Computed values

InLa2N3 (Pnma) | r²SCAN | theoretical density: 7.36 g/cc | energy relative to competing phases: -10 meV per atom | cohesion energy: 5.17 eV/atom